[r²SCAN] Sr2Pt4ZnSn3 [P-4m2, No. 115], Sn-119 Mossbauer data: site-averaged isomer shift δIS (CaSnO3 or SnO2 reference) = 1.66 mm/s
[r²SCAN] Ni7Sn8 [P2/m, No. 10], Sn-119 Mossbauer data: site-averaged isomer shift δIS (CaSnO3 or SnO2 reference) = 1.82 mm/s
[r²SCAN] MnPd12Sn3 [P4/mmm, No. 123], Sn-119 Mossbauer data: site-averaged isomer shift δIS (CaSnO3 or SnO2 reference) = 1.68 mm/s
[r²SCAN] PtCu2Sn4 [R-3m, No. 166], Sn-119 Mossbauer data: site-averaged isomer shift δIS (CaSnO3 or SnO2 reference) = 2.14 mm/s
[r²SCAN] Sr2Au4AlSn3 [P-4m2, No. 115], Sn-119 Mossbauer data: site-averaged isomer shift δIS (CaSnO3 or SnO2 reference) = 1.83 mm/s
[r2SCAN+rVV10] Sn6P2Se3S [C2/m, No. 12], Sn-119 Mossbauer data: site-averaged isomer shift δIS (CaSnO3 or SnO2 reference) = 3.22 mm/s
[r2SCAN+rVV10] AlSnS2 [C2/c, No. 15], Sn-119 Mossbauer data: site-averaged isomer shift δIS (CaSnO3 or SnO2 reference) = 3.14 mm/s
[r²SCAN] La3Ni2Sn3 [Cmcm, No. 63], Sn-119 Mossbauer data: site-averaged isomer shift δIS (CaSnO3 or SnO2 reference) = 1.85 mm/s